Simulation summary

monoclinic C$_{4}$H$_{6}$N$_{6}$O$_{3}$ (C2/c, #15), +2.4% (001) biaxial strain by HSE06+D3 => calculated VBM–CBM gap 3.62 eV
rhombohedral RbClF$_{6}$ (R$\bar{3}$m, #166) by HSE06 hybrid DFT => calculated VBM–CBM gap 4.50 eV
hexagonal Pt$_{2}$Si$_{3}$ (P6$_{3}$/mmc, #194) by M06-SX => calculated VBM–CBM gap 0.00 eV
In4Pd6SnPb (C2/m), -0.5% biaxial strain in the (100) plane by HSE06 hybrid DFT => calculated VBM–CBM gap 0.00 eV
monoclinic Nb$_{2}$V$_{2}$Si$_{3}$ (C2/m, #12) by HSE12s+SOC => calculated VBM–CBM gap 0.00 eV
rhombohedral NaLaZr$_{2}$O$_{6}$ (R3, #146) by r2SCAN meta-GGA => calculated VBM–CBM gap 4.45 eV
monoclinic LaYSi$_{2}$O$_{7}$ (C2/c, #15), ordered, space group C2, 33% unlike pairs by AM05 => calculated VBM–CBM gap 4.76 eV
monoclinic C$_{5}$OsSe$_{5}$ (C2/c, #15) by GW (G0W0 from r2SCAN) => calculated VBM–CBM gap 2.09 eV